Ga2Al2As3Sb [R3m] was studied in DFT-PBEsol, where its volume equals 24 Å³/atom.
Mn₂Mg₂S₃Se [#8] (+1% uniaxial strain parallel to [001]) was studied in DFT-HSE06, where its computed band gap equals 3.1 eV.
TiSCl [#12] was studied in rev-vdW-DF2, where its volume equals 20 Å³/atom.
Within DFT-PBEsol, Hg₄Cd₂S₃Se₃ [#156] is found to have a formation energy of -0.3 eV/atom.
Ca₂SrBaP₂O [#107] was studied in MACE-MPA-0+D3(BJ) (machine-learned potential), where its volume equals 24 Å³/atom.
Within DFT-r2SCAN, PbMgCs₂P₂ [#115] is found to have a formation energy of -0.4 eV/atom.
Within DFT-r2SCAN, GaAlAg₄Y₆ [#12] ((010) plane strained biaxially by +2.4%) is found to have a volume of 24 Å³/atom.
Within DFT-r2SCAN, Pt3Al [Pm-3m] (+1.6% biaxial strain in the (110) plane, other dimensions held) is found to have a computed band gap of 0.0 eV.
SnGe₃Se₃Te [#38] was studied in DFT-HSE06, where its volume equals 25 Å³/atom.
Within PBEsol+DMFT, Zn₂CoY₃ [#123] is found to have a largest lasting moment of a d shell in the paramagnet of 0.603 μB, a largest instantaneous moment of a d shell of 1.547 μB and a mass enhancement of the quasiparticles of 1.668.
Within SevenNet-0 (machine-learned potential), AuLiF₂ [#166] is found to have a bulk modulus of 59 GPa.
W₃NbSe₆Te₂ [#187] (-1.6% uniaxial strain parallel to [1-100]) was studied in HSE06+D3(BJ), where its density of states within about 0.4 eV of the Fermi level equals 0.190 states/eV per atom.